BiH₂I₄La (space group C2/m); r2SCAN+D3(BJ); electron effective mass: 0.58 electron masses
Os₂SSb₂Te (space group P-1); DFT (r2SCAN); electron effective mass: 0.52 electron masses
As₄N₃O₆Rb (space group P6/mmm); SOGGA; electron effective mass: 0.42 electron masses
F₆SiSr (space group R-3); DFT (PBEsol); electron effective mass: 0.56 electron masses